{"formula": "Al5As3P2(100) slab", "sg": "No. 5", "case": "slab thickness = 4.4 Å", "xc": "DFT-PBEsol", "ionization energy [eV]": 4.80}
{"formula": "Ba3Cu2O14Si4Sr", "sg": "No. 8", "xc": "DFT-r2SCAN", "S-wave velocity of the polycrystalline material [km s⁻¹]": 3.129, "elastic-constant Debye temperature TD [K]": 422.7}